{"compound": "PtNi3Al4", "space_group": "P4/mmm", "method": "WC", "density of states within about 0.4 eV of the Fermi energy [states/eV per atom]": 0.411}
{"compound": "AuCuSnBi", "space_group": "P3m1", "method": "AM05", "density of states within about 0.4 eV of the Fermi energy [states/eV per atom]": 0.393}
{"compound": "RhCuAl4", "space_group": "I422", "system": "Ni_Rh center, substituted fraction x = 1/4", "method": "DFT (PBEsol)", "density of states within about 0.4 eV of the Fermi energy [states/eV per atom]": 0.394}
{"compound": "HfTiSi4", "space_group": "F222", "method": "RPBE", "density of states within about 0.4 eV of the Fermi energy [states/eV per atom]": 0.346}
{"compound": "Li3TlTe3", "space_group": "Pm-3m", "method": "WC", "density of states within about 0.4 eV of the Fermi energy [states/eV per atom]": 0.367}
{"compound": "HfTi2VO8", "space_group": "Cmm2", "system": "Cr_Ti center (site 2 of 2), substituted fraction x = 1/4", "method": "DFT (PBEsol)", "density of states within about 0.4 eV of the Fermi energy [states/eV per atom]": 0.253, "spin polarisation in the vicinity of the Fermi level [%]": 57.09, "net spin magnetic moment per cell [Bohr magnetons]": 4, "largest local magnetic moment (spin contribution) [Bohr magnetons]": 2.193}
{"compound": "Ti2NbAlC2", "space_group": "P3m1", "system": "Mo_Nb center (6-fold site), substituted fraction x = 1/8", "method": "r2SCAN meta-GGA", "density of states within about 0.4 eV of the Fermi energy [states/eV per atom]": 0.308}
{"compound": "ScRu3C", "space_group": "Pm-3m", "method": "r2SCAN meta-GGA", "remark": "doubtful", "density of states within about 0.4 eV of the Fermi energy [states/eV per atom]": 0.604}
{"compound": "HfNb2", "space_group": "P-3m1", "system": "Mn_Hf center, dopant: Mn, 8.33%", "method": "DFT (PBEsol)", "density of states within about 0.4 eV of the Fermi energy [states/eV per atom]": 1.374}
{"compound": "Th2Zn", "space_group": "I4/mcm", "method": "r2SCAN+D3(BJ)-ATM", "density of states within about 0.4 eV of the Fermi energy [states/eV per atom]": 1.006}
{"compound": "ScAl", "space_group": "R-3m", "system": "Cd_Al center, biaxial ε∥ = +4.5% on (111), doping level 1/16", "method": "DFT-LDA", "density of states within about 0.4 eV of the Fermi energy [states/eV per atom]": 0.616}
{"compound": "RuNiSi4", "space_group": "P4/mmm", "system": "V_Ni[0] center, 24 atoms per supercell", "method": "DFT (PBE)", "density of states within about 0.4 eV of the Fermi energy [states/eV per atom]": 0.396}
{"compound": "HfTeS2", "space_group": "P2_1/m", "system": "V_Te[0] center, 32 atoms per supercell", "method": "r2SCAN+D3(BJ)", "remark": "doubtful: the average over energy may be far from the value at the Fermi level itself, and can even change the other way", "density of states within about 0.4 eV of the Fermi energy [states/eV per atom]": 0.034}
{"compound": "TaNbVN3", "space_group": "P3m1", "system": "Na_Ta center, substituted fraction x = 1/4", "method": "DFT-LDA", "density of states within about 0.4 eV of the Fermi energy [states/eV per atom]": 0.352}
{"compound": "Si4GeC3", "space_group": "P-43m", "system": "In_Si center, substituted fraction x = 1/16", "method": "rSCAN", "density of states within about 0.4 eV of the Fermi energy [states/eV per atom]": 0.149}
{"compound": "W3MoSi8", "space_group": "Immm", "system": "V_Si[0] center (site 3 of 3), 36 atoms per supercell", "method": "DFT (PBE)", "density of states within about 0.4 eV of the Fermi energy [states/eV per atom]": 0.297}
{"compound": "NiCuAl2", "space_group": "P4/mmm", "method": "DFT-LDA", "density of states within about 0.4 eV of the Fermi energy [states/eV per atom]": 0.236}
{"compound": "PtSeTe", "space_group": "P3m1", "system": "Se_Te[0] center, 27 atoms per supercell", "method": "r2SCAN meta-GGA", "density of states within about 0.4 eV of the Fermi energy [states/eV per atom]": 0.279}
{"compound": "CoNi3Si8", "space_group": "Pm-3m", "method": "vdW-DF2", "density of states within about 0.4 eV of the Fermi energy [states/eV per atom]": 0.212}
{"compound": "δ-tungsten carbide", "system": "Bi_W center, substituted fraction x = 1/18", "method": "r2SCAN+rVV10", "density of states within about 0.4 eV of the Fermi energy [states/eV per atom]": 0.181}
{"compound": "copper gallium disulfide", "space_group": "R-3m", "system": "Sn_Ga center, substituted fraction x = 1/7", "method": "vdW-DF", "density of states within about 0.4 eV of the Fermi energy [states/eV per atom]": 0.331}
{"compound": "Ti3CN2", "space_group": "P-3m1", "method": "DFT (PBEsol)", "density of states within about 0.4 eV of the Fermi energy [states/eV per atom]": 0.344}
{"compound": "HfTa2Si6", "space_group": "C222", "system": "V_Si[0] center (10-fold site), 36 atoms per supercell", "method": "DFT (PBEsol)", "density of states within about 0.4 eV of the Fermi energy [states/eV per atom]": 0.315}
{"compound": "InCu3O2", "space_group": "R-3m", "system": "F_O center, substituted fraction x = 1/8", "method": "DFT (PBEsol)", "density of states within about 0.4 eV of the Fermi energy [states/eV per atom]": 0.168}